Calculated properties

HSE06 predicts that YLuPdZnO6 (space group R3) has a formation enthalpy of -2.19 eV atom⁻¹.